Compound & Symmetry & System & Method & Result \\
\hline
HfZrO4 & Pc & La on Zr's site, an ordered alloy & DFT-HSE06 & (0/-1) acceptor level above the valence band 0.74 eV; (0/-1) acceptor level below the conduction band 4.85 eV \\
V$_{2}$O$_{5}$ & C2/m, no. 12 & $\mathrm{N_{O}}$ center, site 4i at 0.32 0 1.0 & r2SCAN+rVV10 with HSE06 band edges & no. of unpaired electrons for defect charge +3 0.00; no. of unpaired electrons for defect charge +2 1 \\